Simulation summary

Task: estimate the optB88-vdW//r2SCAN+rVV10 result for the reaction Si-H* + SiMe3(NMe2) → Si-NMe2* + SiHMe3 (SiMe3(NMe2) = (dimethylamino)trimethylsilane) on α-cristobalite SiO2(101) surface with 4.9 Si-H groups per nm² (supercell area of 1.63 nm²) (remark: r2SCAN+rVV10 missed its lab check on barriers).
Answer: activation barrier relative to the adsorbed state 1.50 eV and transition-state level, with the zero of energy at the separated reactants 0.92 eV

Q: What does rev-vdW-DF2//r2SCAN+rVV10 give for the reaction AsH2C(CH3)3(g) → AsHC(CH3)3* + H* (dissociative adsorption) at the two atoms of one dimer (bare Si and bare Si) on 2×1-reconstructed clean Si(001) (surface supercell of 2.36 nm²) (remark: r2SCAN+rVV10 missed its lab check on barriers)?
A: The Ea from the adsorbed state is 0.51 eV, the ΔE‡ measured from the infinitely separated reactants is -0.79 eV and the activation energy for the back reaction is 1.59 eV.